| Compound | System | Theory | Remark | Hf–Ge distance (6th nearest Ge among the neighbors of Hf and of its original site) [Å] | Stretching constant k(Hf–Ge) for the 6th nearest Ge among atoms neighboring Hf or its starting site [eV/Å²] | Hf–Ge distance (7th nearest Ge among the neighbors of Hf and of its original site) [Å] | Stretching constant k(Hf–Ge) for the 7th nearest Ge among atoms neighboring Hf or its starting site [eV/Å²] | Length of the 8th to 9th shortest Hf···Ge contacts among Ge atoms neighboring Hf or its site before relaxation [Å] | k_stretch(Hf–Ge) for the 8th–9th closest Ge to Hf among those adjacent to it or to its initial site [eV/Å²] |
|---|---|---|---|---|---|---|---|---|---|
| germanium-I | substitutional Hf (Hf_Ge), neutral, Hf relaxed off-center, resembling a vacancy-interstitial pair | DFT (r2SCAN) | rough, as its electronic state depends on the k-points | 2.70 | 5.0 | 3.04 | 1.7 | 3.06 | 1.6 |